DFT results

crystal; system; method; remark; result
CO on the Al/Ru-terminated (110) surface of RuAl; -; rev-vdW-DF2; this method missed its lab check on binding energies; "free energy of adsorption with harmonic vibrational contributions at 200 °C and 10 Pa -1.12 eV; free energy of adsorption with harmonic vibrational contributions at 300 °C and 10 Pa -0.89 eV; free energy of adsorption with harmonic vibrational contributions at 400 °C and 10 Pa -0.67 eV"
amorphous In-Ga-Zn-O (In:Ga:Zn = 2:1:2); "In atom (bonded to 6 O; 3.55 Å from the defect) at interstitial H (charge -1; as H on metal; nearest metals Zn at 1.6 Å, In at 1.9 Å, Ga at 3.4 Å, Zn at 3.5 Å and Zn at 3.5 Å)"; HSE06 on r2SCAN geometries; "such values missed their lab check, which had only other elements; a learned potential made the glass; usually not the lowest form at this charge"; ¹¹⁵In nuclear quadrupole coupling constant (C_Q) -313 MHz
m-ZrO2; Ru substituting for Zr (RuZr), charge -3, spin 1/2, about C1 symmetry, nucleus: Zr with 7 O at 2.12 to 2.30 Å and 1 Ru at 2.68 Å, 2.68 Å from the atom with the most spin; DD-PBE0 on HSE06 geometries; "hardly checked against measurements for such a metal; this charge is never the stable one; the isotropic part lacks core polarization"; Zr-91 spin-dipolar hyperfine constant A_dip (A∥ = A_iso + 2A_dip) 1.15 MHz
bare silicon (100) with p(2×2) dimer buckling; one impact of a neutral 25 eV Cl atom, 0 K slab, normal-incidence trajectory whose line lies 1.79 Å from one Si at the top and 0.84 Å from another Si 1.4 Å under the top; r2SCAN molecular dynamics; one trajectory, not a mean; "end-of-run kinetic energy of the non-escaping atoms at t = 418 fs 8.48 eV; potential energy change at the end of the simulation (418 fs) 10.11 eV; energy dissipated by the damping representing the surrounding solid by the end of the 418 fs run 6.27 eV"
dissociation step O2(a) → 2 O(a) over Rh(211) with an adlayer of 2.8 CH2CHCH2 per nm²; A = 1.07 nm²; harmonic transition-state theory on r2SCAN+rVV10//rev-vdW-DF2; "the same calculation in rev-vdW-DF2 missed its lab check on clean surfaces' barriers; the slab's lower magnetic state isn't used"; "decadic logarithm of the forward rate coefficient in s⁻¹ at 200 °C 9.6; decadic logarithm of the forward rate coefficient in s⁻¹ at 300 °C 10.2; decadic logarithm of the forward rate coefficient in s⁻¹ at 400 °C 10.7"
a free-standing (100) film of 6 cation layers cut from α-PbO2-type (Pbcn) TiO2; indexed on a 4.5 × 5.5 × 4.9 Å cell, with 3 H2O taken up on each face per 27 Å² cell; r2SCAN+rVV10; "not checked against measurements; these methods wrongly put other TiO2 phases below rutile"; "total energy referenced to the bulk P42/mnm rutile phase and isolated H2O molecules (T = 0 K) -140.4 meV per cation; energy of the parent bulk crystal relative to bulk rutile (P42/mnm) -26.6 meV per cation"
the reactant complex of the gas-phase abstraction WF6 + GeH3 → WF5 + GeH3F; doublet; PBE0-D3(BJ)//ωB97X-D3(BJ); "not checked against measurements; strong spin-orbit coupling is left out"; H_rel (298 K, separated reactants as zero) -1.4 kJ mol⁻¹
hydroxylated monoclinic HfO2(-111) slab carrying 2.3 bridging and 2.3 terminal OH groups per square nanometer; band of the O-H stretch of OH bonded to Mo (one mode per cell) at the reacting site after the step O-MoO2Cl* + H2O → O-MoO2(OH)* + HCl (earlier: MoO2Cl2 binds at O-H and loses Cl as HCl), simulation cell of 1.3 nm²; r2SCAN+rVV10; the product may have lower forms; "average length of the stretching bonds 0.963 angstrom; bond-projected interatomic force constant in Cartesian coordinates 49.7 eV/Å²"